DFT results

Ca₂TiPt₄Ga₃ (P-4m2) | r²SCAN | field gradient Vzz (Ca): 1.07 ×10²¹ V/m² | field gradient's asymmetry (Ca): 0.15 | quadrupole coupling size (Ca): 1.06 MHz | highest NQR line (Ca): 0.226 MHz | field gradient Vzz (Ti): 1.13 ×10²¹ V/m² | field gradient's asymmetry (Ti): 0.00
ScMg₂ (P6/mmm) | r²SCAN | colour CIELAB (L*): 84 | colour CIELAB (a*): -6 | colour CIELAB (b*): 16 | colour CIELAB (C*): 17